First-principles data

## amorphous In-Ga oxide (In:Ga = 2:1), O atom (neighbours In at 2.09 Å (which has 6 O), In at 2.12 Å (6 O), In at 2.16 Å (6 O)), defect-free, quenched sample 3, 1 eV broadening, energy scale calibrated to ZnO's measured peak
r2SCAN with half a core hole results
remark: such values missed their lab check; a learned potential made the glass
onset energy of the oxygen K-edge NEXAFS spectrum at the 0.25 Mb level: 531.17 eV
O K-edge XAS intensity-weighted average energy (IWAE, 528–548 eV): 538.39 eV
photon energy of the 1st of 2 absorption maxima at the oxygen K edge: 533.1 eV
O K-edge NEXAFS peak energy (2nd peak out of 2): 539.4 eV

## a-In-Ga-O (cation ratio In:Ga = 1:2), O atom (neighbours Ga at 1.88 Å (which has 4 O), Ga at 2.01 Å (5 O), In at 2.16 Å (5 O), In at 2.45 Å (5 O); 1.63 Å from the defect) at an O vacancy (charge +2; the missing O was bonded to 2 In and 1 Ga; nearest metals In at 2.1 Å, Ga at 2.2 Å, In at 2.5 Å, In at 2.9 Å and In at 3.1 Å), 1 eV broadening applied, energy calibrant: measured ZnO peak
r2SCAN with half a core hole results
remark: such values missed their lab check; a learned potential made the glass; includes a lasting rearrangement of the glass
onset energy of the oxygen K-edge NEXAFS spectrum at the 0.25 Mb level: 532.30 eV
O K-edge XAS intensity-weighted average energy (IWAE, 528–548 eV): 538.59 eV
oxygen K-shell absorption peak energy Ep (only peak): 536.7 eV